Simulation summary

compound & space group & theory & remark & formation energy [eV/atom] \\
\hline
VMoSe3Te & No. 156 & MACE-MPA-0 (machine-learned potential) & doubtful: it includes the strain energy of another functional's geometry & -0.55 \\
B3NPAs & No. 156 & DFT (PBEsol) & - & -0.08 \\